Computed values

LDA predicts that Zr₃Ag₂AuAl₃ (P-62m) has a cell volume per atom of 17.9 A^3/atom. r²SCAN gives ordered Ga₀.₈Al₀.₂N (R3m) a ρ_calc of 5.581 g/cm3, an average nearest-neighbor distance of 1.928 Å, a lattice parameter along the a axis of 3.162 Å, a c lattice constant of 38.74 Å and an average N-site bond length (4 nearest neighbors) of 1.937 Å.